{"formula": "a-La2O3/a-SiO2 interface with a nearby oxygen vacancy", "case": "site in the amorphous La2O3 film, 4.0 Å off interface 2, CN = 4 (La)", "xc": "DFT-HSE06", "remark": "one site in one model; the glass itself may hold the carrier; this method missed its lab check", "vertical level above valence band of amorphous La2O3 (charge 0 to -1) [eV]": 4.96, "relaxation energy after the vertical transition (charge 0 to -1) [eV]": 0.63, "vertical level above valence band of amorphous La2O3 (charge -1 to 0) [eV]": 3.64, "relaxation energy after the vertical transition (charge -1 to 0) [eV]": 0.70, "mass-weighted displacement ΔQ between the charge states (0/-1) [amu^½ Å]": 4.1}